Computed values

compound  symmetry  system  theory  remark  result
Al2PAs  R3m  (11-20) surface, 9.9 Å film  DFT-HSE06  -  IP 5.96 eV
SnO  Pmn21  sheet, 4 layers  DFT (LDA)  -  cleaving energy 0.39 J/m²
AgCu7O4  P2/m  -  DFT-PBE  -  theoretical largest eigenvalue gap in the neighborhood of the Fermi level 0.570 eV; theoretical E_gap (HOMO-LUMO) 0.570 eV
Zn2SnSiO6  Cm  -  DFT-HSE06  -  theoretical E_gap 3.56 eV
Mg3CuCl8  P2/m, #10  two-dimensional (2D) nanosheet, layer number N = 1  DFT (LDA)  -  theoretical E_gap 0.00 eV
ordered PbTe0.25Se0.75  Pm-3m, #221  -  MACE-MPA-0 (machine-learned potential)  -  volume 31.7 Å³/atom
ordered Cd0.5Hg0.5Cl2  C2/m, #12  -  HSEsol  -  theoretical minimum direct energy gap 3.745 eV
Pb4SnSe5  R-3m  (11-20) surface, 8.7 Å film  DFT-PBE  -  CBM depth below vacuum 3.65 eV
B1 InN  -  silicon on the nitrogen site (SiN), 6.25% Si substitution  DFT-r2SCAN  -  unit-cell edge length a 4.737 Å; average distance from the dopant site to its 6 nearest neighbors 2.523 Å; change in cell volume per atom 4.854 %
NbOI2  C2, #5  -  HSE06@PBE  -  theoretical minimum direct energy gap 1.705 eV
(100)-oriented Hf2Ag surface  I4/mmm, #139  t_film = 4.8 Å  PET-OMat-S (machine-learned potential)  -  surface energy 1.78 J/m²
(11-20)-oriented SrGaAl2Si surface  P-3m1, #164  t_film = 6.3 Å  DFT-r2SCAN  doubtful: it includes the strain energy of another functional's geometry  surface energy 0.83 J/m²
Th2Cu  I4/mcm  (101) surface, 8.9 Å film  DFT-r2SCAN  -  E_vac − EF 3.16 eV
β-CuAlO2  -  -  DFT-PBEsol  -  enthalpy of formation -1.95 eV/atom
In2AlNP2  P3m1, #156  neutral aluminum-site vacancy (VAl), simulation box of 24 atoms  DFT-PBE  doubtful  net spin magnetisation per cell 0.034 μ_B; maximum local spin moment 0.002 μ_B
KIn4  I4/mmm  -  MACE-MPA-0 (machine-learned potential)  -  enthalpy of formation -0.14 eV/atom